Simulation summary

With DFT-PBE, we obtain for the (11-20) surface of wurtzite AlN (P63mc) (6.3 Å film) an ionization potential of 5.83 eV. Experiment gives AlN (P63mc) an ionisation energy of 9.5 eV (air-exposed epitaxial film, unchanged after sputter and anneal, synchrotron ARUPS).
With MACE-MPA-0 (machine-learned potential), we obtain for MoP2 (C2/m) a shear modulus (Hill average) of 88.67 GPa and a Young's modulus (Hill average) of 225.9 GPa.
With DFT-PBE, we obtain for Lu4Se3S (Pm-3m, no. 221) a density of 9.269 g/cm³, a mean distance to the nearest neighbour of 2.789 Å, a lattice constant a of 5.578 Å, a mean distance from S to its 6 nearest neighbours of 2.789 Å and a mean distance from Se to its 6 nearest neighbours of 2.789 Å.
Calculations on Sn4As3 (R-3m) with PET-MAD-S 1.6 (machine-learned potential) yield an energy of formation of -0.05 eV per atom.